Crystal  Symmetry  Case  Theory  Computed gap between the highest occupied and lowest unoccupied levels [eV]
In2Ga5As2Sb5  P1, #1  Sn dopant on a Ga site (site 2 of 5), on 1 of 10 sublattice sites  DFT (r2SCAN)  0.000
Rb2SrSn2Se4  C2/m, #12  P dopant on a Se site (7-fold site), on 1 of 12 sublattice sites  hybrid DFT (HSE06)  0.000